CuGe<sub>3</sub>P<sub>4</sub> (Pmn2<sub>1</sub>, No. 31) by r2SCAN => real permittivity ε′ at 633 nm 15, Im(ε) at 633 nm 7.7
YbFe<sub>4</sub>Al<sub>8</sub> (I4/mmm, No. 139) by r2SCAN => average partial charge on ytterbium by Bader partitioning 1.31 e, average partial charge on iron by Bader partitioning -1.92 e, average partial charge on aluminum by Bader partitioning 0.79 e
BiMn<sub>2</sub>SnO<sub>6</sub> (P1, No. 1) by HSE06 => largest absolute integrated magnetization in any Mn atomic sphere 4.15 μ_B
CsNb<sub>2</sub>PS<sub>10</sub> (Pc, No. 7) by r2SCAN+rVV10 => number of electrons in occupied 5p states per Cs atom 6.0, centroid of the occupied Cs 5p PDOS (E<sub>VBM</sub> = 0) -8.22 eV, number of electrons in occupied 4d states per Nb atom 4.0, number of electrons in occupied 3p states per P atom 2.8, number of electrons in occupied 3p states per S atom 4.4, centroid of the occupied S 3p PDOS (E<sub>VBM</sub> = 0) -3.57 eV
Cs4NaO12Pu3 (#229) by r2SCAN => effective mass of electrons 3.00 m_0
K3CaZn2F9 (P-3m1) by r2SCAN => m<sub>n</sub>* parallel to the (001) plane 0.52 m_0, effective electron mass in the c direction 0.58 m_0
CaY<sub>2</sub>Zn (P4mm, No. 99) by r2SCAN => minimum Y–Zn interatomic distance 3.05 angstrom, minimum Ca–Zn interatomic distance 3.21 angstrom, NN Y–Y separation 3.58 angstrom
Ag<sub>8</sub>Te<sub>2</sub>S (C2/m, No. 12) by r2SCAN => real permittivity ε′ at 633 nm 7.2, Im(ε) at 633 nm 7.9